Computed values

| formula | space group | system | method | remark | residual resistivity of one spin channel alone (spin parallel to the starting moments) [μΩ cm] | residual resistivity of one spin channel alone (spin antiparallel to the starting moments) [μΩ cm] |
|---|---|---|---|---|---|---|
| a-Co35Ti65 | - | rapidly quenched liquid, ferromagnetic starting configuration, no atomic motion | r2SCAN + Kubo-Greenwood on PBEsol geometries | the same calculation in PBEsol missed its lab check on glasses; some moments ended antiparallel, which may not be the lowest order; this functional tends to overestimate metals' moments; a learned potential made the glass | 370 | 370 |
| cubic NiAl | Pm-3m, no. 221 | randomly placed V atoms on Al sites, 6% Al-site defects, equivalent to 2.8 in every 100 lattice sites, spins initialized ferromagnetically, lattice vibrations neglected, direction-averaged | PBEsol + Kubo-Greenwood | - | 81 | 72 |
| a-Ni60Al15N25 | - | rapidly quenched liquid, ferromagnetic starting configuration, no atomic motion | LDA + Kubo-Greenwood on PBEsol geometries | the same calculation in PBEsol missed its lab check on glasses; some light atoms bonded to each other; a learned potential made the glass | 430 | 430 |
| Cu | Fm-3m | randomly placed Co atoms on Cu sites, 12.0 per 100 lattice sites, begun with parallel moments, atoms at rest, averaged over directions | PBEsol + Kubo-Greenwood | functionals differ widely on it; from only two cells | 7.6 | 240 |
| orthorhombic TiSi | Pnma, no. 62 | antisite disorder, long-range order 0.75, with 1 for full order and 0 for random, initialized ferromagnetically, frozen ions, averaged over crystal directions | r2SCAN + Kubo-Greenwood on PBEsol geometries | not checked against measurements; may be somewhat high, as the method gives the perfect crystal a resistivity too; the host has few or slow carriers, so it may be off severalfold; the lattice partly rebuilt itself on relaxing; a cell changed shape, which a film might not allow; this functional tends to overestimate metals' moments; relaxed without spin | 380 | 390 |
| tetragonal Ru2Al3 | I4/mmm, no. 139 | antisite disorder, long-range order 0.90, with 1 for full order and 0 for random, initialized ferromagnetically, frozen ions, averaged over crystal directions | PBEsol + Kubo-Greenwood | not checked against measurements; relaxed without spin | 400 | 420 |
| cubic ScAl | Pm-3m, no. 221 | antisite disorder, long-range order 0.00, with 1 for full order and 0 for random, initialized ferromagnetically, frozen ions, averaged over crystal directions | LDA + Kubo-Greenwood on PBEsol geometries | not checked against measurements; the lattice partly rebuilt itself on relaxing; a cell changed shape, which a film might not allow; relaxed without spin | 340 | 340 |